Calculated properties

r2SCAN on HSE06 geometries predicts that a zinc-on-tin substitution (Zn_Sn) in rutile tin dioxide (charge +1, spin 3/2, about Cs symmetry, nucleus: Sn with 6 O at 2.01 to 2.15 Å, 2.15 Å from the atom with the most spin, mean of 2 alike) (remark: a lower, rearranged state exists; the isotropic part lacks core polarization) has an isotropic ¹¹⁹Sn hyperfine coupling a of 55.9 MHz and an axial ¹¹⁹Sn hyperfine coupling b (A∥ = a + 2b) of 1.81 MHz.